First-principles data

We ran DFT-r2SCAN on NiVSe₂ (No. 11) and found that its local magnetic moment on Ni is -0.80 μB and its local magnetic moment on V is 1.86 μB.
When Cu₂ZnF₆ (No. 58) is calculated with DFT-r2SCAN, the shear modulus is 27.2 GPa, the Young's modulus (Y) is 70.7 GPa, the transverse contraction ratio is 0.30, the D_calc is 4.72 g cm⁻³, the bulk modulus −V(∂P/∂V) is 51.8 GPa and the Ranganathan–Ostoja-Starzewski anisotropy index is 1.0.
When FeSnSbO₆ (No. 163) is calculated with r²SCAN+U, the site-averaged Fe spin moment (incl. induced contributions) is 5 μB.
When MgAu₈In₂ (No. 12) is calculated with DFT-r2SCAN, the calculated Eg^SOC is 0.00 eV.
We ran r²SCAN+rVV10 on C₃H₁₂Li₂N₆O₇S (No. 15) and found that its volume is 9 Å3/atom.
When Hg₃Se₂F₂ (No. 199) is calculated with DFT-r2SCAN, the energy separation between the two highest valence bands is 0.03 eV.
We ran DFT-r2SCAN on Sc₂Au₄Zn₅ (No. 69) and found that its single-crystal elastic constant C11 is 194 GPa, its single-crystal elastic constant C12 is 74.9 GPa, its single-crystal elastic constant C13 is 77.2 GPa, its single-crystal elastic constant C22 is 179 GPa, its single-crystal elastic constant C23 is 63.2 GPa and its single-crystal elastic constant C33 is 195 GPa.
We ran r²SCAN+U on Li4MnVW2O12 (P1) and found that its net spin moment is 0.0 μB per atom.